Computed values

## AgCu (Pmma)
DFT (PBEsol) results
νH: 0.412
vL (polycrystal): 4.119 km s⁻¹
transverse sound velocity vt of the polycrystalline aggregate: 1.590 km s⁻¹
Debye temperature from elastic constants: 222.4 K

## cubic Nb3Pd (Pm-3n)
DFT (r2SCAN) results
νH: 0.327
vL (polycrystal): 5.692 km s⁻¹
transverse sound velocity vt of the polycrystalline aggregate: 2.883 km s⁻¹
Debye temperature from elastic constants: 372.1 K